Computed values

r2SCAN+rVV10 gives the etch step F2(g) → F (on 1 C) + F (on 1 Si) (F2 breaking its F-F bond) on bare 4H-SiC(11-20) (1.07 nm² cell) (remark: not checked against measurements; no saddle was found) an ETS − EIS of 0.00 eV.